Simulation summary

When Vac_Si-Oᵢ in beta-Si₃N₄ is calculated with HSE06 hybrid DFT (remark: v_Si–O_i(-2) can rearrange into a lower defect; v_Si–O_i can rearrange into a lower defect), the (2-/3-) level relative to the valence band maximum is 3.07 eV and the (2-/3-) level's depth below the conduction band minimum is 2.71 eV.
We ran r2SCAN meta-GGA on the (001) surface of MgMnGe (P4/nmm) (ending in Mg over Ge) and found that its magnetic moment within the atomic spheres of the uppermost Mn atoms is 3.61 μ_B.
We ran HSE06 hybrid DFT on Hᵢ in Bi₁₄Mo₅O₃₆ (C2) (remark: further charges may be stable) and found that its (+/0) level relative to the valence band maximum is 2.80 eV, its (+/0) level's depth below the conduction band minimum is 0.84 eV, its (0/-) level relative to the valence band maximum is 3.17 eV and its (0/-) level's depth below the conduction band minimum is 0.46 eV.
When RhHfTe₄ (P2/m) is calculated with r2SCAN+rVV10, the ΔH_f is -0.63 eV per atom.
When Vac_Sb in YSbSe₃ (P2₁/m) (in the growth that favours it most) is calculated with r2SCAN+rVV10 with HSE06 band edges, the E_form at the VBM (q = +1) is 1.84 eV, the E_form at the VBM (q = -2) is 2.58 eV and the E_form at the VBM (q = -3) is 3.01 eV.
We ran HSE06 hybrid DFT on a (111)-oriented Zn₄(P₂S₆)₃ surface (C2/m) (top layer half a plane of S, then S (out of ZnS), Zn (out of ZnS), PS, half a plane of S and S, from the bulk band edges) and found that its E_vac − E_CBM is 3.73 eV.
When N_O in MgHf₂O₅ (Cmcm) (site 8f at 0 0.31 0.07) is calculated with r2SCAN with HSE06 band edges (remark: further charges may be stable), the number of unpaired electrons in the +3 charge state is 0.00, the number of unpaired electrons in the +2 charge state is 1, the number of unpaired electrons in the 0 charge state is 1 and the number of unpaired electrons in the -1 charge state is 0.00.
When Si on Sb's site in Ba2ScSbO6 (Fm-3m) is calculated with HSE06 hybrid DFT, the (0/-) level relative to the valence band maximum is 1.12 eV and the (0/-) level's depth below the conduction band minimum is 4.23 eV.
We ran r2SCAN meta-GGA on the (010) surface of Cs2Al2Si3O10 (Fdd2) (ending in AlO over O) and found that its energy of occupied surface states above the valence band maximum is 1.42 eV and its isotropic surface stress f (tensile positive) is 0.4 N/m.
When the (100) surface of PrCoSb2 (P4/nmm) (ending in PrCoSb2 over PrCoSb2) is calculated with r2SCAN meta-GGA, the WF is 3.80 eV.
We ran HSE06 hybrid DFT on Co diffusing interstitially in monoclinic ZrO₂ (+2 charge state, unpaired electrons: 1) (remark: If the spin changes on the way, to 3 unpaired electrons, the barrier in r2SCAN could be as low as 2.90 eV; If the spin changes on the way, to 3 unpaired electrons, the barrier in HSE06 could be as low as 2.59 eV; this method missed its lab check) and found that its E_m along [1 0 1] is 3.16 eV.
When N on S's site in Sr6SeS5 (C2/m) (site 4h at 0 0.17 0.5) is calculated with r2SCAN+rVV10 with HSE06 band edges, the ZPL energy for hole capture by the -1 charge state is 1.70 eV, the Franck–Condon relaxation energy on hole trapping by the -1 charge state is 0.72 eV, the average phonon energy for hole capture in charge state -1 is 21 meV, the Huang–Rhys factor S (lower bound, hole capture, q = -1) is 33.8, the classical NMP hole-capture barrier (initial charge state -1) is 0.33 eV and the PL peak position for radiative hole capture by the -1 charge state is 0.98 eV.
We ran HSE06 hybrid DFT on P_Si in sinoite (Si₂N₂O) (remark: some electrons of P_Si(-3) may be the host's own) and found that its (-/3-) level relative to the valence band maximum is 6.01 eV and its (-/3-) level's depth below the conduction band minimum is 0.59 eV.
When Ca on Al's site in Ca3AlP3 (Pnma) is calculated with r2SCAN with HSE06 band edges (remark: further charges may be stable), the number of unpaired electrons in the 0 charge state is 1 and the number of unpaired electrons in the -1 charge state is 0.00.
When Vac_O× in lammerite (Cu₃(AsO₄)₂) (site 4e at 0.04 0.18 0.41, O-rich) is calculated with r2SCAN meta-GGA, the ΔE_f without atomic relaxation is 2.58 eV and the variation of the total magnetic moment is 0.0 μ_B.
When S_O-Si_Ga in monoclinic Ga₂O₃ is calculated with r2SCAN meta-GGA, the association energy ((S_O–Si_Ga)••• formed from S_O•• + Si_Ga•, energy released on pairing) is -1.23 eV and the association energy ((S_O–Si_Ga)• formed from S_O× + Si_Ga•, energy released on pairing) is -0.48 eV.
When Vac_O in double perovskite La₂MgTiO₆ (site 4e at 0.33 0.22 0.04) is calculated with HSE06 hybrid DFT (remark: further charges may be stable), the (2+/+) level relative to the valence band maximum is 3.38 eV, the (2+/+) level's depth below the conduction band minimum is 1.56 eV, the (+/0) level relative to the valence band maximum is 4.02 eV and the (+/0) level's depth below the conduction band minimum is 0.92 eV.
We ran r2SCAN+rVV10 on the (100) surface of Ge2TeSe (Pmc21) (ending in half a plane of GeTe over GeSe) and found that its shift of the outer Ge atoms toward the vacuum, relative to the slab midplane is -0.59 Å and its shift of the outer Te atoms toward the vacuum, relative to the slab midplane is 0.22 Å.
We ran r2SCAN+rVV10 with HSE06 band edges on Sᵢ in ordered BaSe₀.₂₅S₀.₇₅ (Cmmm) and found that its zero-phonon line for electron capture in charge state +1 is 2.23 eV, its reorganization energy for electron capture by the q = +1 defect is 0.58 eV, its vertical emission energy for radiative electron capture by the +1 state is 1.65 eV and its free-to-bound emission linewidth at room temperature (electron capture in charge state +1) is 0.42 eV.
When the (001) surface of SrAgBiSe3 (P21/m) (ending in Se over BiSe, from the bulk band edges) is calculated with r2SCAN+rVV10, the valence band maximum below the vacuum level is 5.50 eV.
We ran r2SCAN meta-GGA on a (100)-oriented CsCl-type RhIn surface (Pm-3m) (top layer half a plane of In, then Rh) and found that its isotropic surface stress f (tensile positive) is 1.9 N/m.
When dilute Zr_Hf in HfB₁₂ (Fm-3m) is calculated with r2SCAN meta-GGA (remark: with a chemical potential of -3.21 eV for the replaced atom), the solution enthalpy referenced to the pure solute element is -3.64 eV.
When F vacancy in CaSnF6 (Fm-3m) is calculated with r2SCAN with HSE06 band edges, the (+/0) level relative to the valence band maximum is 5.14 eV, the (+/0) level's depth below the conduction band minimum is 2.96 eV, the (0/-) level relative to the valence band maximum is 6.23 eV and the (0/-) level's depth below the conduction band minimum is 1.86 eV.
We ran r2SCAN meta-GGA on wurtzite-stannite Cu₂CdSiS₄ and found that its energy above hull (E_hull) is 0.0 meV/atom, its cohesive energy E_c is 3.81 eV per atom and its D_calc is 4.30 g/cm3. Experiment gives it a density of 4.27 g/cm³ (orthorhombic, X-ray density).